vdW-DF3-opt2 gives LuBiSe3 in Cmc21 an energy of formation of -1.0 eV per atom.
r2SCAN+rVV10 predicts that BaY2S4 in Cmcm has a net moment of 0.0 μB per atom.